r2SCAN meta-GGA run on tetragonal Rb2NaPdF6 [I4/mmm, No. 139] finished: electron density of states mass = 2.9 m_e, effective density of conduction states at 300 K = 1.2e+20 per cm³, distance to the next conduction band of its spin = 0.53 eV, hole mass = 15 m_e, hole density of states mass = 13 m_e, effective density of valence states at 300 K = 1.1e+21 per cm³
r2SCAN+rVV10 run on Cs2La2CeS6 [C2/m] finished: electron density of states mass = 33 m_e, effective density of conduction states at 300 K = 4.8e+21 per cm³, distance to the next conduction band = 0.14 eV, hole mass = 2.1 m_e, hole density of states mass = 3.5 m_e, effective density of valence states at 300 K = 1.7e+20 per cm³
r2SCAN meta-GGA run on Rb2BiPaO6 [Fm-3m] finished: electron density of states mass = 1.2 m_e, effective density of conduction states at 300 K = 3.1e+19 per cm³, distance to the next conduction band = 1.72 eV, hole mass = 3.5 m_e, hole density of states mass = 17 m_e, effective density of valence states at 300 K = 1.8e+21 per cm³
r2SCAN+rVV10 run on monoclinic Na(NH3)2Br [C2/c, No. 15] finished: electron density of states mass = 0.43 m_e, effective density of conduction states at 300 K = 7.1e+18 per cm³, distance to the next conduction band = 2.53 eV, hole mass = 4.4 m_e, hole density of states mass = 5.9 m_e, effective density of valence states at 300 K = 3.6e+20 per cm³
r2SCAN meta-GGA run on tetragonal Tl4WO5 [I4/m, No. 87] finished: electron density of states mass = 3.8 m_e, effective density of conduction states at 300 K = 1.9e+20 per cm³, distance to the next conduction band = 0.05 eV, hole mass = 0.75 m_e, hole density of states mass = 1.2 m_e, effective density of valence states at 300 K = 3.4e+19 per cm³
r2SCAN+U run on orthorhombic CsNiTiOF5 [Imma, No. 74] finished: electron density of states mass = 6.8 m_e, effective density of conduction states at 300 K = 4.5e+20 per cm³, distance to the next conduction band of its spin = 0.00 eV, hole mass = 5.2 m_e, hole density of states mass = 8.7 m_e, effective density of valence states at 300 K = 6.4e+20 per cm³
r2SCAN meta-GGA run on YbNbO4 [C2/c] finished: electron density of states mass = 18 m_e, effective density of conduction states at 300 K = 1.9e+21 per cm³, distance to the next conduction band of its spin = 0.00 eV, distance to the conduction bottom of the other spin = 2.91 eV, hole mass = 4.1 m_e, hole density of states mass = 3.0 m_e
r2SCAN meta-GGA run on tetragonal Rb4CdV5O15Cl [P4, No. 75] finished: electron density of states mass = 12 m_e, effective density of conduction states at 300 K = 1e+21 per cm³, distance to the next conduction band = 0.98 eV, hole mass = 8.8 m_e, hole density of states mass = 11 m_e, effective density of valence states at 300 K = 8.6e+20 per cm³
r2SCAN meta-GGA run on orthorhombic Mg3VN3 [Cmcm, No. 63] finished: electron density of states mass = 0.96 m_e, effective density of conduction states at 300 K = 2.3e+19 per cm³, distance to the next conduction band = 0.00 eV, hole mass = 0.41 m_e, hole density of states mass = 6.6 m_e, effective density of valence states at 300 K = 4.3e+20 per cm³
r2SCAN meta-GGA run on monoclinic SrCaSiO4 [P21/m, No. 11] finished: electron density of states mass = 0.52 m_e, effective density of conduction states at 300 K = 9.3e+18 per cm³, distance to the next conduction band = 1.30 eV, hole mass = 3.4 m_e, hole density of states mass = 5.4 m_e, effective density of valence states at 300 K = 3.1e+20 per cm³
r2SCAN meta-GGA run on hexagonal Ba4Nd4Zn3PtO15 [P63mc, No. 186] finished: electron density of states mass = 5.6 m_e, effective density of conduction states at 300 K = 3.3e+20 per cm³, distance to the next conduction band = 0.01 eV, hole mass = 14 m_e, hole density of states mass = 18 m_e, effective density of valence states at 300 K = 1.9e+21 per cm³
r2SCAN meta-GGA run on cubic Ba2CrTaS6 [Fm-3m, No. 225] finished: electron density of states mass = 1.9 m_e, effective density of conduction states at 300 K = 6.3e+19 per cm³, distance to the next conduction band of its spin = 0.00 eV, hole mass = 0.85 m_e, hole density of states mass = 2.5 m_e, effective density of valence states at 300 K = 9.6e+19 per cm³